Formula & Space group & Case & Functional & Remark & Result \\
\hline
zinc-blende GaP & F-43m & interstitial H, charge 0, spin 1/2, about C3v symmetry, nucleus: P with 4 Ga at 2.36 to 2.37 Å, 2.37 Å from the atom with the most spin, mean of 3 alike & r2SCAN on HSE06 geometries & this charge is never the stable one; the isotropic part lacks core polarization & isotropic component of the phosphorus-31 hyperfine tensor 79.2 MHz; dipolar ³¹P hyperfine coupling T (A∥ = A$_{iso}$ + 2T) 11.5 MHz \\
substitutional Nb at a top-layer Al site of the Al-terminated RuAl(100) surface & - & - & RPBE on rescaled rev-vdW-DF2 geometries & the same calculation in rev-vdW-DF2 missed its lab check on pure metals; run without spin, though it may be magnetic & Nb-for-Al substitution energy vs. solid niobium and aluminum 0.86 eV; energy change on moving the impurity to this site from an equivalent site 5.8 Å below the surface 1.06 eV \\
3R-MoS$_{2}$ & R3m, No. 160 & magnesium interstitial & HSE06 hybrid DFT & a lower state may be missing; a further charge may be stable; this method missed its lab check & q$_{max}$ (stable charge states) 2 e; minimum stable charge state 0.00 e \\
Pd$_{2}$BaAs$_{2}$ & I4/mmm, No. 139 & r2SCAN structure & LAK & - & specific Sharvin conductance, (001) plane 0.201 ×10¹⁵ S/m²; specific Sharvin conductance, (100) plane 0.442 ×10¹⁵ S/m²; specific Sharvin conductance, (110) plane 0.477 ×10¹⁵ S/m²; specific Sharvin conductance, (101) plane 0.440 ×10¹⁵ S/m²; specific Sharvin conductance, (111) plane 0.475 ×10¹⁵ S/m² \\
alpha-Al$_{2}$O$_{3}$ & R-3c, No. 167 & nitrogen-on-oxygen substitution next to a nitrogen-on-oxygen substitution, in its lowest form at each charge & HSE06 hybrid DFT & not checked against measurements & lowest eigenvalue of the elastic dipole tensor in charge state 0 (positive for lattice expansion) -3.1 eV; middle principal value of the elastic dipole tensor P$_{ij}$ at q = 0 (positive = expands the crystal) 9.7 eV; largest principal value of the elastic dipole tensor in charge state 0 (positive for lattice expansion) 12.5 eV \\
single titanium atom substituted into the aluminum lattice 2.4 Å beneath the (111) face & - & - & RPBE on rescaled rev-vdW-DF2 geometries & the same calculation in rev-vdW-DF2 missed its lab check on pure metals & Ti-for-Al substitution energy vs. solid titanium and aluminum -0.95 eV; energy change on moving the impurity to this site from an equivalent site 4.7 Å below the surface 0.25 eV \\
low-density a-InGaZnO$_{4}$ (ρ = 5.53 g/cm³) & - & Ga atom (bonded to 4 O; 3.95 Å from the defect) at interstitial H (charge +1; as a hydroxyl; nearest metals In at 2.6 Å, In at 2.7 Å, Zn at 2.8 Å, Zn at 3.0 Å and In at 3.1 Å) & r2SCAN meta-GGA & not checked against measurements; a learned potential made the glass; without the cell's charged background, about 0.2 eV higher per unit of positive charge; with the core hole its sign may differ & initial-state chemical shift of the Ga 1s binding energy from its mean in the defect-free film -0.43 eV; initial-state ΔBE(Ga 1s) vs. the same atom without the defect -0.21 eV \\
diamond cubic Si & Fd-3m & Zn on Si's site next to interstitial Fe, net spin 4 μB at charge 0 and 3 μB at charge -1 & HSE06 hybrid DFT & the carrier changes its orbital on the way; such barriers missed their lab check, and real ones can be far lower & Marcus-theory energy barrier to electron capture, initial charge 0 0.22 eV; Marcus barrier for hole capture in charge state -1 1.35 eV \\
reaction Cu(CH$_{3}$NC(CH$_{3}$)NCH$_{2}$)* → Cu* + CH$_{3}$NC(CH$_{3}$)NCH$_{2}$* on Al-terminated θ-CuAl$_{2}$(001) & - & - & RPBE//rev-vdW-DF2 & no saddle, as the path falls straight to the products & maximum energy along the proposed reaction path, relative to the adsorbed reactant 0.46 eV \\
wet-etch step in which aqueous OH⁻ breaks the Ga-As bond of the GaAs cluster model Ga(OH)$_{2}$(H$_{2}$O)-AsH$_{2}$ & - & 3 further explicit waters, etchant at 1 mol/L, hydrolysis & ωB97M-V/SMD//B3LYP-D4 & this method missed its lab check; the change with temperature is unreliable; the metal has fewer neighbors than in many solids, so may react far more easily than its film; the metal may hold too few waters; ωB97M-V's barriers on metals are below measured ones & largest free energy barrier at 80 °C measured from the reactants or any preceding minimum 82.7 kJ mol⁻¹; per-bond log10 TST rate (rate in s⁻¹) for 1 M etchant at T = 80 °C 0.6 \\
reaction AlClBr(g) + e⁻ → AlCl⁺(g) + Br⁻(g) + e⁻ & - & - & PBE0-D3(BJ)//ωB97X-D3(BJ) & not checked against measurements & thermochemical threshold E$_{th}$(0 K) 8.34 eV \\
reaction Rh(C2H4)2Cp(g) + 15/2 HCHO(g) → Rh(s) + 2 C2H4(g) + 15/2 CO(g) + 5 CH4(g) & - & - & optB88-vdW//rev-vdW-DF2 & this method missed its lab check, putting depositions too far uphill & reaction energy (electronic) -2.96 eV; Gibbs free energy of reaction at 200 °C and 1 bar partial pressure of each gas -7.29 eV; Gibbs free energy of reaction at 300 °C and 1 bar partial pressure of each gas -8.14 eV; Gibbs free energy of reaction at 400 °C and 1 bar partial pressure of each gas -8.98 eV \\
a-InGaZnO (In:Ga:Zn = 10:1:1) & - & O atom (bonded to 4 In; 3.06 Å from the defect) at interstitial H (charge +1; as a hydroxyl; nearest metals In at 2.5 Å, In at 2.6 Å, In at 2.6 Å, In at 2.9 Å and In at 3.1 Å) & r2SCAN meta-GGA & not checked against measurements; a learned potential made the glass; without the cell's charged background, about 0.2 eV higher per unit of positive charge; with the core hole its sign may differ & initial-state chemical shift of the O 1s binding energy from its mean in the defect-free film -0.04 eV; initial-state ΔBE(O 1s) vs. the same atom without the defect -0.12 eV \\
α-quartz SiO$_{2}$ & - & bromine-on-oxygen substitution, net spin 0 μB at charge +1 and 1 μB at charge 0 & DD-r2SCAN & one vibration describes it poorly; from an extrapolated curve; such values missed their lab check & S (q = 0, from the q = +1 geometry) 84 \\
intermediate IM2 in the attack of H$_{3}$PO$_{4}$ on In(OH)$_{2}$(H$_{2}$O)-SbH$_{2}$ (a molecular model of InSb) leading to In–Sb cleavage in water & - & 3 further explicit waters, etchant at 1 mol/L, a path on which the metal first binds the new group; at this point: with the bond whole and a new group other than water on the metal & B3LYP-D4/C-PCM & - & r(In–Sb_leaving) 2.961 angstrom \\
AlF$_{3}$ adsorbate on the clean (111) surface of copper & - & coverage 1.14 per nm², intact & r2SCAN+rVV10 & - & adsorption-induced deformation energy of the surface 0.03 eV; adsorbate deformation energy 0.67 eV; interaction energy between the deformed adsorbate and the deformed surface -1.91 eV; change in nonlocal dispersion energy on adsorption -0.26 eV; change in vibrational zero-point energy (ZPE) due to adsorption 0.00 eV; highest harmonic wavenumber of the adsorbate 868 cm^-1 \\
4H-SiC & - & magnesium-on-carbon substitution, 4H polytype, quasi-cubic (k) C site, charge +4, Mg relaxed off the site, like an interstitial beside a vacancy, no free-carrier scattering, averaged over directions & HSE06 (partly with r2SCAN force constants) + T-matrix and Boltzmann transport & the same calculation in r2SCAN missed its lab check on dopants that give free carriers; the defect's scattering is probably a little low; from a small supercell, whose images affect the defect strongly; rough, as an atom is too loosely held to be harmonic & lattice thermal conductivity κ$_{L}$ (300 K, 1e17 defects/cm³) 466 W/(m K); 300 K lattice thermal conductivity at a defect density of 1E18 cm-3 440 W/(m K); lattice thermal conductivity at 300 K for a defect concentration of 1 × 10¹⁹ cm⁻³ 333 W/(m K); κ$_{latt}$(300 K) at a defect concentration of 1×10²⁰ cm⁻³ 136 W/(m K) \\
adsorbed NO on Si-terminated Mo$_{3}$Si(110) & - & - & rev-vdW-DF2 & - & vibrational zero-point energy change accompanying adsorption 0.07 eV; net charge of the adsorbed species by Bader analysis -0.48 e; ΔΦ$_{ads}$ at an area of 1.35 nm² per adsorbate 0.22 eV; highest harmonic vibrational frequency of the adsorbate 1693 cm^-1 \\
Al$_{3}$Ti & I4/mmm, No. 139 & nickel-on-titanium substitution & PBEsol on r2SCAN geometries & not checked against measurements & Ni impurity formation energy, referenced to bulk Ni and bulk Ti 1.26 eV \\
free-standing (001) slab of polar orthorhombic (Pca21) HfO$_{2}$ with 6 cation layers & - & polar axis c, with 1 H2O taken up on each face and 1 × (H⁺ taken off on the positive face and H⁺ added on the negative face) per 26 Å² cell & r2SCAN+rVV10 & not checked against measurements; sensitive to the arrangement of H; the k-mesh can miss a band edge & ionization potential of the positively poled surface 7.00 eV; ionisation energy at the polarisation's negative face 5.77 eV; χ (P⁺ surface) 2.50 eV; E$_{ea}$ (negatively polarised face) 1.26 eV; calculated bandgap (counting any surface states) 4.51 eV \\
the reaction Mo(N(CH3)2)2(NH3)* → Mo(HN(CH3)2)(N(CH3)2)(NH2)* on Mo/N-terminated β-Mo2N(001) & - & - & optB88-vdW//rev-vdW-DF2 & the same calculation in rev-vdW-DF2 missed its lab check; close to its periodic image, so may depend on the cell's size; further bonds break past the saddle & E$_{TS}$ − E$_{IS}$, with the adsorbed reactant as initial state 1.30 eV \\
oxygen vacancy near the a-Al$_{2}$O$_{3}$/a-In$_{3}$GaZn$_{2}$O$_{8}$ interface & - & 1.1 Å into the amorphous In3GaZn2O8 from interface 1, at a site bonded to 1 Ga + 1 In + 1 Zn, Fermi level at the VBM of amorphous In3GaZn2O8, against O2 molecules & HSE06 hybrid DFT & one site in one model; a lower structure may be missing; not checked against measurements & formation energy (q = +2) -2.40 eV \\
formation of cyclo[CCH(O)CH$_{2}$CH$_{2}$CCHCH$_{2}$CH$_{2}$]* and H* from cyclo[CCH$_{2}$CH$_{2}$CH(O)CHCH$_{2}$CH$_{2}$CH]* on the Ru(0001) facet & - & - & harmonic transition-state theory on r2SCAN+rVV10//rev-vdW-DF2 & the same calculation in rev-vdW-DF2 missed its lab check on barriers & decadic logarithm of the forward rate coefficient in s⁻¹ at 200 °C 11.3; decadic logarithm of the forward rate coefficient in s⁻¹ at 300 °C 11.6; decadic logarithm of the forward rate coefficient in s⁻¹ at 400 °C 11.9; 300 °C reverse rate constant per site at unit coverages, log10(k/s⁻¹) 9.3 \\
*CH$_{3}$Br → *CH$_{3}$ + *Br on the Al/Sc-terminated Al$_{3}$Sc(111) facet & - & - & rev-vdW-DF2 & this method missed its lab check & E$_{TS}$ − E$_{IS}$, with the adsorbed reactant as initial state 0.44 eV; apparent activation energy relative to the gas-phase reactant -0.22 eV \\